Simulation summary

ytterbium(II) bromide (YbBr2) in P-3m1, #164 by HSE06+D3 (remark: doubtful: two programs disagree under rVV10) => calculated density 5.681 g/cm3
Mo3Fe in Pm-3n by r²SCAN => calculated density 9.694 g/cm3, mean NN distance 2.523 angstrom, unit-cell parameter a 4.901 angstrom, avg. NN distance at the Mo site (14 neighbors) 2.848 angstrom
NbRe in Cmmm, #65 by r²SCAN => calculated density 14.38 g/cm3, mean NN distance 2.749 angstrom, unit-cell parameter a 3.178 angstrom, unit-cell edge length b 4.519 angstrom, c 4.487 angstrom, avg. NN distance at the Re site (8 neighbors) 2.756 angstrom [measured: Nb0.5Re0.5 (alloy, σ, P42/mnm): density = 14.4 g/cm³]
Ni5In2 in Cccm, #66 by r²SCAN => calculated density 9.353 g/cm3, mean NN distance 2.472 angstrom, unit-cell parameter a 6.287 angstrom, unit-cell edge length b 11.18 angstrom, c 5.288 angstrom, average distance from the Ni site to its first coordination shell 2.579 angstrom
Na2MnTeO6 in R3, #146, ↑↓↑↓ spin stacking of (0001) planes by r²SCAN => calculated density 4.532 g/cm3, mean NN distance 1.985 angstrom
URh5Al2 in I4/mmm by GGA-PBEsol => calculated density 11.62 g/cm3, mean NN distance 2.608 angstrom, unit-cell parameter a 4.065 angstrom, c 13.95 angstrom, average distance from the Rh site to its first coordination shell 2.784 angstrom
ZrNi5As in P4/mmm, #123 by r²SCAN => calculated density 8.338 g/cm3, mean NN distance 2.427 angstrom, unit-cell parameter a 3.737 angstrom, c 6.556 angstrom, avg. NN distance at the Zr site (12 neighbors) 2.642 angstrom
CoAgCuAl in Pmmm, #47 by r²SCAN (remark: doubtful: a missing or small moment may come from starting with too little spin, or none) => calculated density 8.229 g/cm3, mean NN distance 2.558 angstrom, unit-cell parameter a 3.612 angstrom, unit-cell edge length b 3.623 angstrom, c 3.968 angstrom, avg. NN distance at the Co site (12 neighbors) 2.642 angstrom
Fe2ZnAl in I4/mmm, spins alternating (110) planes by r²SCAN => calculated density 6.691 g/cm3, mean NN distance 2.528 angstrom
Ir4Ni5 in I4/mmm, #139 by r²SCAN => calculated density 15.42 g/cm3, mean NN distance 2.512 angstrom, unit-cell parameter a 9.302 angstrom, c 2.643 angstrom, avg. NN distance at the Ni site (10 neighbors) 2.560 angstrom
HfFeSb in P6_3mc, #186 by GGA-PBEsol => calculated density 11.31 g/cm3, mean NN distance 2.599 angstrom, unit-cell parameter a 4.285 angstrom, c 6.578 angstrom, avg. NN distance at the Hf site (14 neighbors) 3.038 angstrom
HgTe in P6422 by GGA-PBEsol => calculated density 8.857 g/cm3, mean NN distance 2.849 angstrom, unit-cell parameter a 4.572 angstrom, c 10.20 angstrom, avg. NN distance at the Hg site (4 neighbors) 2.849 angstrom [measured: HgTe (F-43m): density = 8.081 g/cm³ (single crystal, 290 K)]